Simulation summary

Q: What does DFT-PBEsol give for ScInGaBN4 (P2/m)?
A: The orientationally averaged effective hole mass (harmonic average) is 0.739 m_e, the modulus of rigidity (Hill average) is 48.56 GPa and the E_VRH is 127.5 GPa.

Task: estimate the r2SCAN+D3(BJ) result for LaBiAl2O6 (P42/mcm).
Answer: orientationally averaged effective hole mass (harmonic average) 1.022 m_e

Task: estimate the DFT (LDA) result for ZrTiCo2Sb2 (P-4m2).
Answer: orientationally averaged effective hole mass (harmonic average) 1.201 m_e, modulus of rigidity (Hill average) 83.54 GPa, E_VRH 213.8 GPa, elastic modulus C11 271.5 GPa and elastic modulus C12 122.9 GPa

Task: estimate the DFT-PBEsol result for moissanite-6H (SiC) (biaxially strained by +1.6% in the (0001) plane).
Answer: orientationally averaged effective hole mass (harmonic average) 0.495 m_e
Experimentally, SiC (6H, P63mc) has a hole mass of 1 m_e (p-type, Hall measurements).

Task: estimate the DFT-r2SCAN result for cubic CsO4Cl (F-43m) (remark: doubtful).
Answer: orientationally averaged effective hole mass (harmonic average) 3.622 m_e

Q: What does GLLB-SC give for MgZnHf₂O₆ (R3) (biaxially strained by -1.6% in the (0001) plane) (remark: doubtful)?
A: The orientationally averaged effective hole mass (harmonic average) is 2.646 m_e.

Task: estimate the DFT-r2SCAN result for wurtzite MgO (P6₃mc).
Answer: orientationally averaged effective hole mass (harmonic average) 1.081 m_e

Q: What does DFT-PBE give for cubic perovskite KNbO₃ (-1.6% uniaxial strain parallel to [111]) (remark: doubtful)?
A: The orientationally averaged effective hole mass (harmonic average) is 1.509 m_e.